1. bare TiSi$_2$ (C54) (001), inhibitor layer of acetylacetone (enol) (bound by Hacac → C5H7O2* + H*), 1.57 nm² cell: r2SCAN+rVV10 (remark: this method missed its lab check on layers' densities and losses; the slab has a lower form) incremental reaction energy per molecule from 0 to 0.6 molecules per nm² -3.00 eV, incremental reaction energy per molecule from 0.6 to 1.3 molecules per nm² -3.02 eV, incremental reaction energy per molecule from 1.3 to 1.9 molecules per nm² -2.67 eV, incremental reaction energy per molecule from 1.9 to 2.6 molecules per nm² -2.81 eV, incremental reaction energy per molecule from 2.6 to 3.2 molecules per nm² 0.05 eV
2. gas-phase DEA reaction SnBrI$_3$ + e⁻ → SnBrI$_2$⁻ + I: ωB97M-V//ωB97X-D3(BJ) (remark: not checked against measurements) 0 K thermochemical limit for the reaction -1.72 eV